{"formula": "Ti3C2Si", "sg": "P63/mmc", "xc": "HSE06 hybrid DFT", "electronic DOS in a window of about ±0.4 eV centered on the Fermi energy [states/eV per atom]": 0.250}
{"formula": "IrCoNi2Al4", "sg": "Pmmm", "xc": "DFT (PBEsol)", "electronic DOS in a window of about ±0.4 eV centered on the Fermi energy [states/eV per atom]": 0.486, "spin polarization around the Fermi energy [%]": -2.22, "largest atomic spin magnetic moment [μB]": 0.434, "ΔE vs. Pmm2 order [meV/atom]": 6.512}
{"formula": "Al4Zr3C6", "sg": "R-3m", "xc": "MS2", "electronic DOS in a window of about ±0.4 eV centered on the Fermi energy [states/eV per atom]": 0.156}
{"formula": "Au7Cu2In2", "sg": "Immm", "case": "using the Au7Ag2In2 cell parameters", "xc": "DFT (PBEsol)", "electronic DOS in a window of about ±0.4 eV centered on the Fermi energy [states/eV per atom]": 0.322}
{"formula": "NiGe4", "sg": "P3121", "xc": "r2SCAN meta-GGA", "electronic DOS in a window of about ±0.4 eV centered on the Fermi energy [states/eV per atom]": 0.363}
{"formula": "VTi5C6", "sg": "C2/m", "case": "biaxially strained by +0.75% in the (100) plane", "xc": "r2SCAN meta-GGA", "electronic DOS in a window of about ±0.4 eV centered on the Fermi energy [states/eV per atom]": 0.242, "energy difference ΔE with respect to the unstrained lattice [meV/atom]": 1.978, "mean in-plane normal stress in the tension-positive convention [GPa]": 4.451}
{"formula": "PdPt6Au2In3", "sg": "P3m1", "xc": "r2SCAN meta-GGA", "electronic DOS in a window of about ±0.4 eV centered on the Fermi energy [states/eV per atom]": 0.385}
{"formula": "VMo2Si3C6", "sg": "P3m1", "case": "[1-100] axis strained uniaxially by +1%", "xc": "DFT-LDA", "electronic DOS in a window of about ±0.4 eV centered on the Fermi energy [states/eV per atom]": 0.328}